Computed values

Compound; Symmetry; System; Method; Result
Mo₂IrSi₃; P4/mmm; +3% biaxial strain parallel to (110); HSE03; lowest optical phonon at the zone centre (negative if imaginary) 14.47 cm⁻¹
SrZrO₃ (strontium zirconium oxide); Pnma; -; PBEsol; "lowest optical phonon at the zone centre (negative if imaginary) 94.52 cm⁻¹; mean electronic relative permittivity 4.667; long-wavelength refractive index (mean over directions) 2.160"